DFT results

amorphous Si₃N₄ surface with 4.3 NH₂ nm⁻² and 4.3 NH nm⁻², tetrakis(dimethylamido)zirconium adsorbed, 1.16 nm² cell / r²SCAN+rVV10 (remark: one patch of a glass that a learned potential made; the slab has a lower form) / nearest-neighbor distance from the molecule's Zr to surface N 2.59 Å / nearest-neighbor distance from the molecule's N to surface H 2.09 Å / Q_Bader(adsorbate) 0.00 e